Computed values

1. Ti5Se4 in I4/m, P substituting for Se, 1 in 12: DFT-PBEsol substitutional energy 0.30 eV
2. TlOCl, I substituting for Cl in a sheet, 1 in 8: DFT-HSE06 substitutional energy 0.47 eV
3. Hg₃SeTe₂ in Imm2, Zn substituting for Hg (next to 2 Se and 2 Te), substituted fraction x = 1/15: DFT-r2SCAN substitutional energy -0.79 eV
4. SrTiO₃ in R3̄c, Ba substituting for Sr, substituted fraction x = 1/8: DFT (LDA) (remark: doubtful: it includes the strain energy of another functional's geometry) substitutional energy 0.39 eV
5. ZrTa₂SiC₄ in P3m1, Hf substituting for Zr, substituted fraction x = 1/4: SCAN+rVV10 (remark: doubtful: it includes the strain energy of another functional's geometry) substitutional energy -0.15 eV
6. IrSnSe₄ in C2/m, Cl substituting for Se (next to 1 Ir and 2 Sn), substituted fraction x = 1/24: PET-OMat-S (machine-learned potential) (remark: doubtful: it includes the strain energy of another functional's geometry) substitutional energy -1.32 eV
7. Cr3Si-type V₃Ge, Ca substituting for vanadium, substituted fraction x = 1/24: DFT-r2SCAN substitutional energy 3.35 eV
8. infinite-layer BaCuO₂, N substituting for O, substituted fraction x = 1/16: DFT-HSE06 substitutional energy 4.97 eV